La-Co-Ga compound LaCoGa6 (space group P4/mmm, tetragonal) by r2SCAN+SOC => density of states within about 0.4 eV of the Fermi level 0.395 states/eV per atom
Mn-Au-Ag compound MnAu2Ag (space group I-4m2, tetragonal) by r²SCAN => density of states within about 0.4 eV of the Fermi level 0.320 states/eV per atom, spin polarisation near the Fermi level -19.79 %, largest spin moment on one atom 4.406 μB
MnAu14Ge (space group Amm2) by vdW-DF-C09 => density of states within about 0.4 eV of the Fermi level 0.373 states/eV per atom, spin polarisation near the Fermi level -11.00 %, largest spin moment on one atom 4.112 μB
Mn-Fe compound Mn3Fe4 (space group R3, rhombohedral), point defect Pt_{Fe} (site 2 of 2), 1 in 20 by r²SCAN (remark: doubtful: two programs disagree under PBEsol) => density of states within about 0.4 eV of the Fermi level 0.798 states/eV per atom, spin polarisation near the Fermi level -32.75 %, net spin moment of the cell 58.2 μB
chi-Co3W, point defect Pb_{W}, 1 in 6 by AM05 => density of states within about 0.4 eV of the Fermi level 1.078 states/eV per atom, spin polarisation near the Fermi level -6.51 %, net spin moment of the cell 3.191 μB, largest spin moment on one atom 0.260 μB
Sr-Au compound Sr7Au3 (space group P63mc, hexagonal) by r2SCAN+SOC => density of states within about 0.4 eV of the Fermi level 0.791 states/eV per atom
Si3C (space group P-6m2, hexagonal) by r²SCAN => density of states within about 0.4 eV of the Fermi level 0.130 states/eV per atom
WTiMo2Te8 (tungsten titanium molybdenum telluride) (space group P-6m2, hexagonal), point defect Sb_{Te} (site 1 of 4), 1 in 24 by BEEF-vdW => density of states within about 0.4 eV of the Fermi level 0.436 states/eV per atom
Ba-Sr-Cu compound BaSr2Cu (space group R3m, rhombohedral), point defect La_{Sr} (site 2 of 2), 1 in 14 by r²SCAN => density of states within about 0.4 eV of the Fermi level 1.043 states/eV per atom
ordered Sc2CuGa0.5Al0.5 (space group R-3m, rhombohedral), point defect Zn_{Al}, 1 in 4 by GGA-PBEsol => density of states within about 0.4 eV of the Fermi level 0.794 states/eV per atom
AgCu2O4 (silver copper oxide) (space group C2/c, monoclinic) by HSE => density of states within about 0.4 eV of the Fermi level 0.207 states/eV per atom
LaNbSi3 (space group P63/mmc), neutral Nb interstitial, 30-atom cell by r²SCAN => density of states within about 0.4 eV of the Fermi level 0.403 states/eV per atom
TaNbCoSi2 (tantalum niobium cobalt silicide) (space group Imm2, orthorhombic) by DFT-LDA => density of states within about 0.4 eV of the Fermi level 0.582 states/eV per atom
Y-Rh-Zn compound Y2Rh2Zn (space group Immm, orthorhombic) by HISS => density of states within about 0.4 eV of the Fermi level 0.373 states/eV per atom
Na4TcO5 (sodium technetium oxide) (space group I4, tetragonal), neutral point defect Vac_{Na}, 30-atom cell by r²SCAN => density of states within about 0.4 eV of the Fermi level 0.407 states/eV per atom
NbTaCN (space group P3m1, trigonal), neutral point defect Vac_{Nb} (site 3 of 3), 48-atom cell by r²SCAN => density of states within about 0.4 eV of the Fermi level 0.337 states/eV per atom
Ca-Ti-Ir compound CaTi2Ir3 (space group P4/mmm, tetragonal), neutral point defect Ca_{i}, 54-atom cell by r²SCAN (remark: doubtful) => density of states within about 0.4 eV of the Fermi level 0.471 states/eV per atom
Sr2Pt4Zn3Ga (space group C222) by HSE03 => density of states within about 0.4 eV of the Fermi level 0.294 states/eV per atom
Ga2Sr3GeSi (space group C2, monoclinic), point defect Zn_{Ge}, 1 in 5 by r2SCAN+D3(BJ) => density of states within about 0.4 eV of the Fermi level 0.316 states/eV per atom
Ca-Cu-Al compound CaCuAl (space group I4/mmm, tetragonal), neutral point defect Vac_{Ca}, 30-atom cell by DFT-LDA => density of states within about 0.4 eV of the Fermi level 0.441 states/eV per atom
Ca-Nb-Ru compound CaNb2Ru3 (space group P4/mmm, tetragonal), point defect Au_{Ru} (14-fold site), 1 in 12 by WC => density of states within about 0.4 eV of the Fermi level 0.697 states/eV per atom
Zr-Co-Pd compound ZrCo4Pd (space group F-43m, cubic), neutral point defect Zr_{Pd}, 24-atom cell by v2-sregTM => density of states within about 0.4 eV of the Fermi level 0.957 states/eV per atom, spin polarisation near the Fermi level -53.95 %, net spin moment of the cell 20.19 μB, largest spin moment on one atom 1.462 μB
Sr-Pd-In-Ga compound SrPdIn3Ga (space group Cm, monoclinic) by r²SCAN => density of states within about 0.4 eV of the Fermi level 0.363 states/eV per atom, shear modulus (Hill average) 27.46 GPa, Young's modulus (Hill average) 71.08 GPa, energy of mixing from SrPdIn4 and SrPdGa4 in the Cmcm structure 7.250 meV/atom, Poisson's ratio (Hill average) 0.294, longitudinal speed of sound in a polycrystal 3.622 km/s
ordered Hf0.75Ti0.25SeTe (space group P3m1, trigonal), neutral point defect Vac_{Te} (site 1 of 4), 36-atom cell by optB88-vdW => density of states within about 0.4 eV of the Fermi level 0.372 states/eV per atom
V-Ni compound V4Ni5 (space group I4/mmm, tetragonal), point defect Zn_{Ni} (next to 8 Ni and 4 V), 1 in 15 by WC => density of states within about 0.4 eV of the Fermi level 1.145 states/eV per atom
Sr2CaAu2 (space group P4/mbm) by GGA-PBEsol => density of states within about 0.4 eV of the Fermi level 0.574 states/eV per atom
Cu6Zn5Ge (copper zinc germanide) (space group P2/m, monoclinic) by GGA-PBEsol => density of states within about 0.4 eV of the Fermi level 0.244 states/eV per atom
Y6GeP2Se3 (space group P-1), neutral Se vacancy (site 1 of 2), 36-atom cell by SOGGA => density of states within about 0.4 eV of the Fermi level 0.327 states/eV per atom
SnSi6CGe6 (space group P1), neutral Si vacancy (site 3 of 6), 28-atom cell by GGA-PBEsol (remark: doubtful: it relaxed to a cell whose proportions differ from the given one's by over 8%) => density of states within about 0.4 eV of the Fermi level 0.222 states/eV per atom
Pt3V2Se5Te5 (space group P1, triclinic) by r2SCAN+rVV10 => density of states within about 0.4 eV of the Fermi level 0.383 states/eV per atom, spin polarisation near the Fermi level 44.24 %, largest spin moment on one atom 1.500 μB
Sr2Au3CuGa4 (space group C222), neutral Cu interstitial, 30-atom cell by HSE => density of states within about 0.4 eV of the Fermi level 0.341 states/eV per atom
PrRu2Ge2 (praseodymium ruthenium germanide) (space group I4/mmm, tetragonal), neutral point defect Vac_{Ru}, 25-atom cell by GGA-PBEsol => density of states within about 0.4 eV of the Fermi level 1.580 states/eV per atom, spin polarisation near the Fermi level 63.02 %, net spin moment of the cell 10.44 μB, largest spin moment on one atom 2.044 μB